Crystal	System	Theory	Remark	Log10 of the net rate per site in s⁻¹, ignoring competing reactions (150 °C)	Log10 of the net rate per site in s⁻¹, ignoring competing reactions (250 °C)	Log10 of the net rate per site in s⁻¹, ignoring competing reactions (350 °C)	Log10 of the net rate per site in s⁻¹, ignoring competing reactions (450 °C)
a-HfO2 slab with 6.7 surface OH per nm²	reaction O-H* + Si(nPr)Cl3 → O-Si(nPr)Cl2* + HCl (Si(nPr)Cl3 = trichloro(propyl)silane), A = 1.19 nm², P = 10 Pa	transition-state theory on ωB97M-V//r²SCAN+rVV10	r2SCAN+rVV10 missed its lab check on sticking probabilities; a higher saddle may lie on the way; includes a rearrangement of the surface; one patch of a glass that a learned potential made; other bonds change too; the saddle may be that of another motion	4.2	3.6	2.8	2.2